Simulation summary

r²SCAN predicts that rhombohedral Al2AgLa (space group R-3m) has a L* of 82, an a* of 2, a colour coordinate b* of 1 and a CIELAB chroma C* of 2.

r²SCAN predicts that tetragonal TiCaSrO4 (space group I4mm) has a valence-band separation E_v1 − E_v2 of 0.19 eV.

r2SCAN+rVV10 gives monoclinic HfPuBr6 (space group C2/m) a hole mass m_h at 3 degrees from [101] of 1.6 mₑ and a m_h* perpendicular to that direction of 13 mₑ.

r²SCAN gives cubic AgIrSc4 (space group F-43m) a bare conduction-electron plasma energy E_p of 1.27 eV, a lowest plasmon energy of 11.88 eV, a solar absorptance α_s (opaque) of 44 %, a daylight transmission at 10 nm thickness of 19 % and a mean imaginary part of the interband dielectric function from 800 to 2500 nm of 32.

r²SCAN gives trigonal Zn2CaN2 (space group P-3m1) an electron mass m* in the basal (ab) plane of 0.17 mₑ and a m_e*[001] of 0.17 mₑ.

r²SCAN gives hexagonal MoVN2 (space group P63/mmc) a vanadium 3d density of states at the Fermi energy per eV per vanadium atom of 0.78, a molybdenum 4d density of states at the Fermi energy per eV per molybdenum atom of 0.40 and a nitrogen 2p density of states at the Fermi energy per eV per nitrogen atom of 0.10.

r²SCAN predicts that monoclinic Ag4Mg2Ca3 (space group C2/m) has a product of resistivity and electron mean free path along the least favourable axis of 22.9 ×10⁻¹⁶ Ω m².

r²SCAN predicts that hexagonal Ga2PtPdZr2 (space group P-6m2) has a ΔH_f of -0.88 eV per atom.

r²SCAN gives monoclinic RhLaSi2 (space group P21/m) an optical reflectivity R at 450 nm of 43 %, an optical reflectivity R at 550 nm of 47 %, an optical reflectivity R at 633 nm of 46 % and an optical reflectivity R at 650 nm of 47 %.

r2SCAN+rVV10 gives rhombohedral Bi2PbSe4 (space group R-3m) an average Bader volume of Pb of 25.2 Å^3, an average Bader volume of Bi of 24.5 Å^3 and an average Bader volume of Se of 32.2 Å^3.

r²SCAN predicts that rhombohedral Zn3Sr2Ba2 (space group R-3m) has a ΔH_f of -0.12 eV per atom.

r²SCAN predicts that La2YMg2 (space group Cmmm) has a lanthanum 5d density of states at the Fermi energy per eV per lanthanum atom of 1.05, a lanthanum 4f density of states at the Fermi energy per eV per lanthanum atom of 0.095 and an yttrium 4d density of states at the Fermi energy per eV per yttrium atom of 1.14.

r2SCAN+rVV10 predicts that monoclinic In3K2CsCl6 (space group C2/m) has an average Bader volume of Cs of 37.9 Å^3, an average Bader volume of K of 21.2 Å^3, an average Bader volume of In of 32.0 Å^3 and an average Bader volume of Cl of 35.4 Å^3.

r2SCAN+rVV10 predicts that orthorhombic iodic acid (HIO3) (space group P212121) has a bulk modulus divided by modulus of rigidity of 1.37, a longitudinal sound velocity v_L of 3.43 km/s, a transverse speed of sound of 2.09 km/s, an average sound speed v_avg of 2.30 km/s, a Debye temp. of 300 K and a minimum lattice thermal conductivity of 0.81 W/m-K. In the lab, it shows a longitudinal speed of sound of 2.44 km/s (α).

r²SCAN gives tetragonal ZnIrHf2 (space group P4/mmm) a mean imaginary part of the interband dielectric function from 800 to 2500 nm of 30.

r²SCAN gives orthorhombic ZnAgPd14 (space group Amm2) a density of states at the Fermi energy of 1.03 per eV per atom.